DFT results

According to DFT (r2SCAN), SmFe2Co3 in P6/mmm has a formation energy of -0.1 eV per atom.
At the DFT (r2SCAN) level, 2-manganese tetraphosphide shows a density of 4.10 g/cm³, an energy above competing phases of -72 meV/atom and a cohesive energy of 3.70 eV/atom. Measurements on it find a density of 4.065 g/cm³ (triclinic 2-layer (2L), 298 K, X-ray density).
According to r2SCAN+U, Y2CuFeO6 in P21/c has a largest atomic moment of 3.80 μB, a magnetisation of 0.32 T and a lead of parallel spins over the best other order of 43 meV per magnetic atom.
At the DFT-PBE level, LuCo3Ge2 in P6/mmm shows a volume of 14 Å³ per atom.